Computed values

[LAK on r2SCAN geometries] amorphous In-Ga-Zn-O (In:Ga:Zn = 5:1:3), Zn atom (bonded to 4 O; 2.80 Å from the defect) at interstitial H (charge -1; as H on metal; nearest metals In at 1.8 Å, Ga at 2.0 Å, Ga at 2.6 Å, Zn at 2.8 Å and In at 3.4 Å) (remark: such values missed their lab check; a learned potential made the glass; usually not the lowest form at this charge): quadrupole coupling C_Q of ⁶⁷Zn = 33.6 MHz
[r2SCAN-D4//PBE0-D3(BJ)] gas-phase reaction MoCl5(AsH3) → MoCl5 + AsH3 (remark: this method missed its lab check): bond dissociation enthalpy at 298 K = 35.6 kJ/mol